DFT results

Compound	Space group	Functional	Total magnetic moment per atom [μB/atom]
intermetallic KBaPtBi	Ama2, No. 40	r2SCAN+rVV10	0.0
Os$_4$PoTe$_7$	R3, No. 146	r2SCAN+rVV10	0.0
sodium dititanate (Na$_2$Ti$_2$O$_5$)	Ima2, No. 46	DFT (r2SCAN)	0.0
hexagonal Mg2Ni	P6222	DFT (r2SCAN)	0.0